N on O's site with added H near the interface of amorphous Al2O3 on ZnO(11-20), d_int = 2.3 Å (in ZnO, from interface #1) by r2SCAN (remark: one site in one model; the passivant doesn't stay bonded at the defect; the same calculation in HSE06 missed its lab check) => (+1/0) charge transition level above the VBM of ZnO 0.23 eV